DFT results

At the hybrid DFT (HSE06) level, Cu3Ti [No. 221] shows a magnetic moment of 0.64 μB/atom.

According to DFT (LDA), Al2Co4NiPt [No. 65] has a magnetic moment of 0.64 μB/atom.